PET-OMAD-S (machine-learned potential) gives WCaSeO3 (P1) (remark: doubtful: the cell and its end members may not have kept one structure) a mixing energy relative to CaWO4 and CaWSe4 in the I41/a structure of 103.4 meV per atom.